DFT results

AlF3/α-AlF3(01-12) with one AlF3 unit added, ligand transfer F* + SnCl4 → Cl* + SnFCl3, which hands Cl to the added Al atom (originally bonded to 5 F), 1.92 nm² surface cell by r2SCAN+rVV10 → r(Cl-Al) at the TS, bond formed 2.14 Å, r(Sn-F) at the TS, bond formed 1.96 Å, Sn-Cl separation at the saddle point (bond broken in the reaction) 3.00 Å, F-Al separation at the saddle point (bond broken in the reaction) 2.26 Å, ν_imag of the transition state (lower bound) 49 cm-1